La3ThN4 (Cmmm) / r²SCAN / average net Bader charge per La atom 1.72 e / average net Bader charge per Th atom 2.24 e / average net Bader charge per N atom -1.85 e
NaBiPo2 (R-3m) / r2SCAN+rVV10 / average net Bader charge per Na atom 0.83 e / average net Bader charge per Bi atom 0.69 e / average net Bader charge per Po atom -0.76 e
InBr2Cl (Cm) / r2SCAN+rVV10 / average net Bader charge per In atom 1.60 e / average net Bader charge per Br atom -0.50 e / average net Bader charge per Cl atom -0.60 e
LaCuZn2 (Cmcm) / r²SCAN / average net Bader charge per La atom 1.33 e / average net Bader charge per Cu atom -0.64 e / average net Bader charge per Zn atom -0.34 e
Sc3AsSe2 (Immm) / r²SCAN / average net Bader charge per Sc atom 1.62 e / average net Bader charge per As atom -1.88 e / average net Bader charge per Se atom -1.49 e
ZrTiMn2 (P4/mmm) / r²SCAN / average net Bader charge per Zr atom 0.95 e / average net Bader charge per Ti atom 0.96 e / average net Bader charge per Mn atom -0.95 e
Pd2Ag4Au3 (C2/m) / r²SCAN / average net Bader charge per Pd atom -0.07 e / average net Bader charge per Ag atom 0.20 e / average net Bader charge per Au atom -0.22 e
Ca5Pt (Pnma) / r²SCAN / average net Bader charge per Pt atom -3.59 e
TaWMoCr (F-43m) / r²SCAN / average net Bader charge per Ta atom 0.65 e / average net Bader charge per W atom -0.38 e / average net Bader charge per Mo atom -0.37 e / average net Bader charge per Cr atom 0.11 e
cubic antiperovskite Sr3SnO / r2SCAN+rVV10 / average net Bader charge per Sr atom 1.34 e / average net Bader charge per Sn atom -2.46 e / average net Bader charge per O atom -1.56 e
Ca5P9 (Fdd2) / r²SCAN / average net Bader charge per Ca atom 1.45 e / average net Bader charge per P atom -0.80 e
Hg2WO4 (C2/c) / r²SCAN / average net Bader charge per Hg atom 0.65 e / average net Bader charge per W atom 3.05 e / average net Bader charge per O atom -1.09 e
Rb2UPuSe6 (Fm-3m) / r2SCAN+rVV10 / average net Bader charge per Rb atom 0.84 e / average net Bader charge per U atom 1.99 e / average net Bader charge per Pu atom 1.79 e / average net Bader charge per Se atom -0.91 e
Cs6PtCl2 (Pnnm) / r2SCAN+rVV10 / average net Bader charge per Cs atom 0.54 e / average net Bader charge per Pt atom -1.45 e / average net Bader charge per Cl atom -0.90 e
ZrTe (P4/nmm) / r2SCAN+rVV10 / average net Bader charge per Zr atom 1.09 e / average net Bader charge per Te atom -1.09 e
SmCr4Al8 (I4/mmm) / r²SCAN / average net Bader charge per Sm atom 1.40 e / average net Bader charge per Cr atom -0.46 e / average net Bader charge per Al atom 0.05 e
Mg2Ru3Ga5 (C2/c) / r²SCAN / average net Bader charge per Mg atom 1.58 e / average net Bader charge per Ru atom -1.10 e / average net Bader charge per Ga atom 0.03 e
NbCoSi (P4/nmm) / r²SCAN / average net Bader charge per Nb atom 1.08 e / average net Bader charge per Co atom -0.54 e / average net Bader charge per Si atom -0.54 e
VMnNi4 (C2/m) / r²SCAN / average net Bader charge per V atom 1.04 e / average net Bader charge per Mn atom 0.50 e / average net Bader charge per Ni atom -0.38 e
CsNaPuCl6 (P-31c) / r2SCAN+U / average net Bader charge per Cs atom 0.91 e / average net Bader charge per Na atom 0.89 e / average net Bader charge per Pu atom 2.31 e / average net Bader charge per Cl atom -0.69 e
RbAuBr2Cl (I4/mmm) / r2SCAN+rVV10 / average net Bader charge per Rb atom 0.89 e / average net Bader charge per Au atom 0.46 e / average net Bader charge per Br atom -0.40 e / average net Bader charge per Cl atom -0.55 e
Y4P3Se (I4/mmm) / r²SCAN / average net Bader charge per Y atom 1.83 e / average net Bader charge per P atom -1.94 e / average net Bader charge per Se atom -1.50 e
NaIBr (C2/m) / r2SCAN+rVV10 / average net Bader charge per Na atom 0.88 e / average net Bader charge per I atom -0.09 e / average net Bader charge per Br atom -0.79 e
Hf (P63/mmc) / r²SCAN / average net Bader charge per Hf atom 0.01 e
Re3Te4Br (P-1) / r2SCAN+rVV10 / average net Bader charge per Re atom 0.37 e / average net Bader charge per Te atom -0.15 e / average net Bader charge per Br atom -0.53 e
Na3Tl(NO3)4 (R32) / r²SCAN / average net Bader charge per Na atom 0.91 e / average net Bader charge per Tl atom 0.88 e / average net Bader charge per N atom 0.90 e / average net Bader charge per O atom -0.60 e
Rb2InGaBr6 (Fm-3m) / r2SCAN+rVV10 / average net Bader charge per Rb atom 0.89 e / average net Bader charge per In atom 1.46 e / average net Bader charge per Ga atom 0.75 e / average net Bader charge per Br atom -0.67 e
Sr2AgGeSi2 (Fmmm) / r²SCAN / average net Bader charge per Sr atom 1.40 e / average net Bader charge per Ag atom -0.66 e / average net Bader charge per Ge atom -0.95 e / average net Bader charge per Si atom -0.59 e
ScMgIr (I4mm) / r²SCAN / average net Bader charge per Sc atom 1.45 e / average net Bader charge per Mg atom 1.34 e / average net Bader charge per Ir atom -2.79 e
Y2MgRu2 (Immm) / r²SCAN / average net Bader charge per Y atom 1.52 e / average net Bader charge per Mg atom 1.39 e / average net Bader charge per Ru atom -2.22 e
Hg2AsF3 (P-1) / r2SCAN+rVV10 / average net Bader charge per Hg atom 0.05 e / average net Bader charge per As atom 2.01 e / average net Bader charge per F atom -0.70 e
C14H8Br2N2O2Re (P-1) / r2SCAN+rVV10 / average net Bader charge per N atom -1.34 e / average net Bader charge per H atom 0.10 e / average net Bader charge per Re atom 1.53 e / average net Bader charge per C atom 0.27 e / average net Bader charge per O atom -1.21 e / average net Bader charge per Br atom -0.50 e